freestanding Hf0.5Zr0.5O2 membrane with (010) faces and 5 cation layers, derived from the centrosymmetric Pbcn polymorph, Miller indices referred to a 4.9 × 5.7 × 5.2 Å cell, alternating Hf and Zr planes, clean surface | r2SCAN+rVV10 (remark: not checked against measurements) | surface stress σs parallel to the 4.95 Å side of the cell (+ tensile, − compressive): 1.16 N/m | surface stress ⊥ 4.95 Å cell edge (+ tensile, − compressive): 3.28 N/m | shear surface stress abs(f12) (axis 1 along the 4.95 Å lattice vector): 0.25 N/m